1. LuAl26B54 (R-3m): DFT (PBEsol) volume 8.6 Å3/atom
2. KZn8GaAl10S24 (P1), (10-1) surface plane: DFT (r2SCAN) surface energy γ 0.59 J/m²
3. MgHgTe2 (P3m1): r2SCAN+rVV10 volume 34.1 Å3/atom
4. Pd3Cu (Pm-3m): DFT (r2SCAN) theoretical density 11.24 g cm⁻³, decomposition energy (negative if stable) 1 meV/atom, E_coh 4.10 eV/atom, DOS(E_F) 1.08 per eV per atom
5. Zn26PdO27 (I4/mmm), (100) surface plane: DFT (r2SCAN) surface energy γ 1.06 J/m²
6. CsTi2As2O (Pmmn): DFT (r2SCAN) (remark: the magnetic order is undecided) largest atomic magnetic moment 0.31 μB, saturation magnetization 0.07 T, absolute spin polarisation at the Fermi level 100 %, E(lowest non-FM order) − E(FM) 1 meV per magnetic atom
7. Ba2GaTaO6 (Fm-3m): DD-r2SCANH with spin-orbit coupling calculated bandgap 6.28 eV
8. zirconium cobalt trihydride (Cmcm): DFT (r2SCAN) theoretical density 6.37 g cm⁻³, decomposition energy (negative if stable) -62 meV/atom, E_coh 3.93 eV/atom, DOS(E_F) 0.20 per eV per atom [experiment: density 6.5 g/cm³]
9. LiMg2ZnInO5 (P1): DFT (r2SCAN) formation enthalpy -2.23 eV/atom
10. Cs2Gd5Au2As5 (I4/mmm), (001) surface plane: DFT (r2SCAN) surface energy γ 0.06 J/m²
11. Ta3Nb2S2 (I4/mmm): DFT (r2SCAN) theoretical density 10.82 g cm⁻³, E_coh 6.76 eV/atom, DOS(E_F) 0.442 per eV per atom
12. gallium chloride (P-31m): r2SCAN+rVV10 STH binding energy 0.79 eV, STH level depth 2.68 eV, activation energy for hole hopping 0.11 eV
13. Pt15Zn13Al4 (P4mm): DFT (r2SCAN) theoretical density 14.16 g cm⁻³, decomposition energy (negative if stable) 37 meV/atom, E_coh 4.41 eV/atom, DOS(E_F) 0.25 per eV per atom
14. MgHf2TaN4 (P4/mmm), (001) surface: DFT (r2SCAN) surface energy γ 1.52 J/m²
15. B2 ScIr (Pm-3m): DFT (r2SCAN) net magnetic moment μ 0.00 μ_B/atom
16. AgPH2S (P41): r2SCANh calculated bandgap 2.70 eV